Simulation summary

transition-state theory on r2SCAN+rVV10 run on clean W(110), tetrakis(dimethylamido)hafnium adsorbed on a full inhibitor layer of imidazole (bound by imidazole → C3H3N2* + ½ H2; 6.1 per nm²), 1.48 nm² cell (remark: not checked against measurements; with estimated vibrations) finished: activation energy of non-dissociative desorption at 250 °C (Arrhenius) = 0.63 eV, log10 of the prefactor of molecular desorption in s⁻¹ at 250 °C = 19.1, log10(k_des/s⁻¹) for molecular desorption at 150 °C = 11.5, log10(k_des/s⁻¹) for molecular desorption at 250 °C = 13.0
transition-state theory on optB88-vdW//r2SCAN+rVV10 run on amorphous SiO2 surface bearing 4.1 OH groups per nm², HfCl4 adsorbed on a full inhibitor layer of (tert-butyl)(dimethylamino)dimethylsilane (bound by SiMe2(tBu)(NMe2) + H* → SiC6H15* + C2H7N; 2.1 per nm²), less one molecule per cell,, 1.45 nm² cell (remark: not checked against measurements; one patch of a glass that a learned potential made; the slab has a lower form; with estimated vibrations) finished: activation energy of non-dissociative desorption at 250 °C (Arrhenius) = 1.18 eV, log10(k_des/s⁻¹) for molecular desorption at 150 °C = 4.0, log10(k_des/s⁻¹) for molecular desorption at 250 °C = 6.7, log10(k_des/s⁻¹) for molecular desorption at 350 °C = 8.5
transition-state theory on optB88-vdW//r2SCAN+rVV10 run on unpassivated a-HfO2 slab without adsorbates, MoF6 adsorbed, 1.19 nm² cell (remark: not checked against measurements; a lower, reacted state exists; includes a rearrangement of the surface; one patch of a glass that a learned potential made) finished: activation energy of non-dissociative desorption at 250 °C (Arrhenius) = 2.52 eV, log10(k_des/s⁻¹) for molecular desorption at 150 °C = -12.3, log10(k_des/s⁻¹) for molecular desorption at 250 °C = -6.6, log10(k_des/s⁻¹) for molecular desorption at 350 °C = -2.7, log10(k_des/s⁻¹) for molecular desorption at 450 °C = 0.1
transition-state theory on r2SCAN+rVV10 run on clean Cu(111), (2,4-dimethylpentadienyl)(ethylcyclopentadienyl)ruthenium adsorbed on a full inhibitor layer of acetic acid (bound by AcOH → C2H3O2* + ½ H2; 6.7 per nm²), less one molecule per cell,, 1.48 nm² cell (remark: not checked against measurements; with estimated vibrations) finished: activation energy of non-dissociative desorption at 250 °C (Arrhenius) = 0.65 eV, log10 of the prefactor of molecular desorption in s⁻¹ at 250 °C = 18.9, log10(k_des/s⁻¹) for molecular desorption at 150 °C = 11.2, log10(k_des/s⁻¹) for molecular desorption at 250 °C = 12.7